At the HSEsol level, PdPtNiTe6 in P312 (remark: doubtful: it includes the strain energy of another functional's geometry) shows a ΔH_mix relative to Pd2NiTe6 (P-31m) and Pt2NiTe6 (P-31m) of 1.790 meV atom⁻¹.